Computed values

- amorphous Ga<sub>2</sub>O<sub>3</sub> (a-Ga<sub>2</sub>O<sub>3</sub>), Ga atom (bonded to 5 O at 1.84 to 2.24 Å), defect-free quenched configuration #5: LAK on r2SCAN geometries (remark: such values missed their lab check; a learned potential made the glass) ⁷¹Ga C_Q -19.1 MHz
- amorphous GaZnO_x (Ga/Zn = 5/1), Ga atom (bonded to 5 O; 3.36 Å from the defect) at an O vacancy (charge +2; the missing O was bonded to 3 Ga; nearest metals Ga at 1.7 Å, Ga at 2.4 Å, Ga at 2.7 Å, Ga at 2.9 Å and Ga at 3.2 Å): HSE06 on r2SCAN geometries (remark: such values missed their lab check; a learned potential made the glass) ⁷¹Ga C_Q 22.2 MHz
- amorphous InGaZnO<sub>4</sub> (a-InGaZnO<sub>4</sub>), Ga atom (with a share of the trapped electrons; neighbours O at 1.91, 1.98 and 1.98 Å; nearest metal Ga at 2.54 Å; 1.79 Å from the defect) at an O vacancy holding one H (charge -1; as H on metal; the missing O was bonded to 1 In and 2 Ga; nearest metals Ga at 1.7 Å, Ga at 1.8 Å, In at 2.4 Å, Zn at 2.8 Å and Zn at 3.2 Å): LAK on r2SCAN geometries (remark: such values missed their lab check; a learned potential made the glass; metals trap two of the electrons, and in HSE06 such forms are almost never as stable as charge +1) ⁷¹Ga C_Q -29.4 MHz, quadrupolar asymmetry 0.37
- amorphous multicomponent oxide with In, Ga and Zn cations in a mole ratio of 1:4:1, Ga atom (with a share of the trapped electrons; neighbours O at 1.93, 1.93 and 1.94 Å; nearest metal Zn at 2.47 Å; 1.46 Å from the defect) at an O vacancy (charge 0; the missing O was bonded to 2 Ga and 1 Zn; nearest metals Zn at 1.3 Å, Ga at 1.5 Å, Ga at 2.9 Å, Ga at 3.2 Å and Ga at 3.3 Å): LAK on r2SCAN geometries (remark: such values missed their lab check; a learned potential made the glass) ⁷¹Ga C_Q -27.3 MHz, quadrupolar asymmetry 0.36
- amorphous multicomponent oxide with In, Ga and Zn cations in a mole ratio of 3:2:1, Ga atom (bonded to 4 O at 1.81 to 1.99 Å), defect-free quenched configuration #3: LAK on r2SCAN geometries (remark: such values missed their lab check; a learned potential made the glass) ⁷¹Ga C_Q -28.9 MHz
- amorphous InGaO_x (In/Ga = 1/2), Ga atom (bonded to 4 O at 1.82 to 1.87 Å), defect-free quenched configuration #4: LAK on r2SCAN geometries (remark: such values missed their lab check; a learned potential made the glass) ⁷¹Ga C_Q -19.1 MHz
- amorphous multicomponent oxide with In, Ga and Zn cations in a mole ratio of 2:3:1, Ga atom (bonded to 5 O; 3.39 Å from the defect) at an O vacancy with one H 3.9 Å away (charge -1; as H on metal; the missing O was bonded to 1 In, 2 Ga and 1 Zn; the metals nearest to the vacant site are Zn at 1.5 Å, Ga at 1.8 Å, Ga at 2.1 Å, Zn at 2.6 Å and In at 3.6 Å): r2SCAN (remark: such values missed their lab check; a learned potential made the glass; metals trap two of the electrons, and in HSE06 such forms are almost never as stable as charge +1) ⁷¹Ga C_Q -28.7 MHz, quadrupolar asymmetry 0.72
- amorphous GaZnO_x (Ga/Zn = 2/1), Ga atom (bonded to 4 O at 1.79 to 1.89 Å), defect-free quenched configuration #6: LAK on r2SCAN geometries (remark: such values missed their lab check; a learned potential made the glass; the sign means little, as η is near 1) ⁷¹Ga C_Q -14.5 MHz
- amorphous InGaO_x (In/Ga = 1/5), Ga atom (neighbours O at 1.88, 1.92, 1.93 and 1.94 Å; H at 1.69 Å; nearest metal Ga at 2.80 Å; 1.69 Å from the defect) at an O vacancy holding one H (charge +1; as H on metal; the missing O was bonded to 4 Ga; nearest metals Ga at 1.9 Å, Ga at 2.1 Å, Ga at 2.5 Å, Ga at 2.7 Å and Ga at 3.0 Å): r2SCAN (remark: such values missed their lab check; a learned potential made the glass; the structure isn't a minimum in HSE06; includes a lasting rearrangement of the glass) ⁷¹Ga C_Q 19.9 MHz, quadrupolar asymmetry 0.23
- amorphous InGaO_x (In/Ga = 1/1), Ga atom (bonded to 4 O; 3.08 Å from the defect) at an O vacancy holding two H (charge +2; as one H on metal and a hydroxyl; the missing O was bonded to 3 Ga; nearest metals Ga at 1.9 Å, Ga at 2.0 Å, Ga at 2.4 Å, In at 3.3 Å and Ga at 3.3 Å): HSE06 on r2SCAN geometries (remark: such values missed their lab check; a learned potential made the glass) ⁷¹Ga C_Q 14.5 MHz
- amorphous InGaO_x (In/Ga = 2/1), Ga atom (bonded to 5 O at 1.83 to 2.06 Å), defect-free quenched configuration #6: LAK on r2SCAN geometries (remark: such values missed their lab check; a learned potential made the glass) ⁷¹Ga C_Q -16.0 MHz
- amorphous In-Ga oxide (In:Ga = 3:1), Ga atom (neighbours O at 1.83, 1.84, 1.91 and 1.97 Å; nearest metal Ga at 3.17 Å; 2.04 Å from the defect) at an O vacancy (charge +2; the missing O was bonded to 3 In and 1 Ga; nearest metals Ga at 2.0 Å, In at 2.3 Å, In at 2.7 Å, In at 2.8 Å and In at 3.1 Å): LAK on r2SCAN geometries (remark: such values missed their lab check; a learned potential made the glass) ⁷¹Ga C_Q 22.9 MHz, quadrupolar asymmetry 0.56